We ran optB88-vdW//r2SCAN+rVV10 on the reaction O-H* + Ru(EtCp)2 → O-Ru(EtCp)* + EtCpH (Ru(EtCp)2 = bis(ethylcyclopentadienyl)ruthenium) at a full inhibitor layer of (dimethylamino)trimethylsilane (bound by SiMe3(NMe2) + H* → SiC3H9* + C2H7N; 3.1 per nm²) on hydroxylated m-HfO2(-111) (2.3 terminal OH/nm², 2.3 bridging OH/nm²) (1.31 nm² cell) (remark: not checked against measurements; crowded by its periodic images; from a constrained structure, not a true saddle) and found that its energy barrier with respect to the adsorbed state is 6.26 eV. When the reaction Si-H* + MoCl5 → Si-Cl* + MoHCl4 on (0001)-oriented β-Si3N4 surface exposing 6.0 Si-H sites/nm² and 6.0 NH sites/nm² (1.50 nm² cell) is calculated with rev-vdW-DF2//r2SCAN+rVV10 (remark: r2SCAN+rVV10 missed its lab check on barriers; includes a rearrangement of the surface; the adsorbed molecule has a nearly broken bond), the energy barrier with respect to the adsorbed state is 0.83 eV.